{"compound": "MgN2Sn", "system": "(100)-cut slab, approximately 9 Å in thickness, {10-10}-oriented in the parent hexagonal frame, germanium in place of the outermost tin", "method": "r2SCAN", "EA [eV]": 4.00}
{"compound": "GaInSe3", "space_group": "P21/m", "system": "atomically thin sheet, number of layers: 4", "method": "HSE06+D3(BJ)", "EA [eV]": 4.77}